| formula | system | method | remark | result |
|---|---|---|---|---|
| Si0.5Ge0.5(100)-(2×1), with one H on each dimer atom | etch step (*Ge)2(*GeH)Si(OH) + H2O(g) + H2O(g) → (*Ge)(*GeH)Si(OH)2 + *GeH + H2O(g) (H2O breaking the Si-Ge back bond, with a second H2O as the proton's relay), at the Si that starts bonded to O at 1.66, Ge at 2.39, Ge at 2.39 and Ge at 2.46 Å, whose 2.39 Å bond breaks, 1.22 nm² cell | r2SCAN+rVV10 | one random arrangement of the alloy | ZPE(TS) − ZPE(adsorbed reactant) -0.14 eV; change in zero-point energy from the separated reactants to the transition state 0.06 eV; zero-point vibrational energy (ZPVE) correction to the coadsorption energy of the two unreacted molecules 0.20 eV; vibrational zero-point energy of the separated products relative to that of the separated reactants 0.01 eV |
| clean Si(001)-2×1, calculated in a cell of four dimers | reaction Si2H6(g) → SiH3* + SiH3* (dissociative adsorption; the two halves go to facing atoms of two dimer rows) at whichever two nearby dimer atoms give the lowest path (bare Si and bare Si), 1.18 nm² cell | r2SCAN+rVV10 | - | zero-point correction to E_a from the adsorbed state 0.00 eV; ZPE correction to the apparent activation barrier, measured from the separated reactants 0.03 eV; ΔZPE_ads before reaction 0.02 eV |
| bare (0001) face of alpha-phase Al2O3 | etch step Cl2(g) → Cl (on 1 Al) + Cl (on 1 O) (Cl2 breaking its Cl-Cl bond), in-plane supercell area: 1.37 nm2 | r2SCAN+rVV10 | - | zero-point vibrational energy correction to the barrier from the adsorbed state -0.01 eV; zero-point vibrational energy correction to the TS energy, with separated reactants as the zero of energy 0.01 eV; zero-point energy correction to the pre-reaction adsorption energy 0.02 eV; ZPE(product) − ZPE(separated reactants) 0.03 eV |
| Mo(110) with an ordered (2×1) O adlayer in triply coordinated sites at θ = 1/2 | reaction N2H4 → NHNH2* + H* (dissociative adsorption), 1.12 nm² simulation cell | r2SCAN+rVV10 | - | zero-point correction to E_a from the adsorbed state -0.16 eV; ZPE correction to the apparent activation barrier, measured from the separated reactants -0.06 eV; ΔZPE_ads before reaction 0.10 eV; ZPE contribution to the overall reaction energy, from the separated reactants to the product 0.06 eV |
| OH-terminated α-cristobalite SiO2(101), 4.9 single SiOH/nm² | reaction O-Hf(C5H5)(NMe2)2* + H2O2 → O-Hf(C5H5)(NMe2)(OOH)* + HNMe2 (co-reactant's ligand exchange; following O-H* + HfCp(NMe2)3 → O-Hf(C5H5)(NMe2)2* + HNMe2; the grafted Hf is bonded to one O of the surface), 1.63 nm² simulation cell | r2SCAN+rVV10 | - | zero-point correction to E_a from the adsorbed state -0.05 eV; ZPE correction to the apparent activation barrier, measured from the separated reactants 0.04 eV; ΔZPE_ads before reaction 0.10 eV; zero-point vibrational contribution to the energy of reaction, from isolated reactants to isolated products 0.05 eV |
| bare Ir(111) | reaction MoO2Cl* → MoO2* + Cl* (further dissociation; following MoO2Cl2 → MoO2Cl* + Cl*; the grafted Mo is bonded to three Ir of the surface), 1.02 nm² cell | r2SCAN+rVV10 | - | zero-point correction to the activation barrier -0.02 eV; zero-point vibrational energy (ZPVE) correction to the reaction energy -0.01 eV |
| monolayer MoS2 | etch step Cl2(g) → Cl (held as an anion, near the surface but with no covalent bond to it) + Cl (on 1 S) (Cl2 breaking its Cl-Cl bond), 1.40 nm² cell | r2SCAN+rVV10 | - | zero-point vibrational energy correction to the barrier from the adsorbed state -0.01 eV; zero-point vibrational energy correction to the TS energy, with separated reactants as the zero of energy 0.00 eV; zero-point energy correction to the pre-reaction adsorption energy 0.01 eV; ZPE(product) − ZPE(separated reactants) 0.01 eV |
| otherwise clean Si(001)-2×1 with one P atom in the nearest like top site not bonded to the site | reaction H* + H* → H2(g) (recombinative desorption) at neighbouring atoms of two dimers in one row (Si-H and Si-H), 2.36 nm² simulation cell | r2SCAN+rVV10 | a bare dimer is flat rather than buckled in some state | zero-point correction to the activation barrier -0.10 eV; ZPE(separated products) − ZPE(initial state) -0.16 eV |
| adsorbate-free, SrO-terminated (001) slab of tetragonal SrTiO3 | etch step PF3(g) → F (on 3 Sr and 1 Ti) + PF2 (on 1 O and 2 Sr) (PF3 breaking its P-F bond), in-plane supercell area: 1.21 nm2 | r2SCAN+rVV10 | the path starts from an adduct; the saddle covers only a later part of the step; the saddle may be that of another motion | ZPE(TS) − ZPE(IS), with IS the start of the reaction path 0.00 eV |
| fluorinated (-111) facet of m-HfO2 carrying 18.3 F per square nanometre | ligand transfer F* + SiCl4 → Cl* + SiFCl3, which hands Cl to a top Hf atom (originally bonded to 5 F and 3 O; already with 2 Cl in place of as many F; already 2.8 Å from its original site), in-plane supercell area: 1.31 nm2 | r2SCAN+rVV10 | the starting surface has a lower form; the surface is metastable, as it has a lower form | zero-point vibrational energy correction to the barrier from the adsorbed state 0.00 eV; zero-point vibrational energy correction to the TS energy, with separated reactants as the zero of energy 0.02 eV; zero-point energy correction to the pre-reaction adsorption energy 0.02 eV |
| (100) germanium with a 2×1 dimer reconstruction and every dimer atom singly H-terminated | etch step (*Ge)2(*GeH)GeF + HF(g) + H2O(g) → (*Ge)2GeF2 + *GeH2 + H2O(g) (HF breaking the Ge-Ge dimer bond, with H2O as the proton's relay), lateral cell size: 1.28 nm² | r2SCAN+rVV10 | - | ZPE(TS) − ZPE(adsorbed reactant) -0.07 eV; change in zero-point energy from the separated reactants to the transition state 0.10 eV; zero-point vibrational energy (ZPVE) correction to the coadsorption energy of the two unreacted molecules 0.17 eV; vibrational zero-point energy of the separated products relative to that of the separated reactants 0.01 eV |
| RuAl(110) with 1.0 Br per nm² on its terrace | etch step *AlBr + *Br → AlBr2(g) (the Al is an adatom, and takes Br from the terrace), 1.00 nm² cell | r2SCAN+rVV10 | its electronic state is in doubt; r2SCAN+rVV10's magnetism here may be an artefact | zero-point correction to the activation barrier 0.00 eV |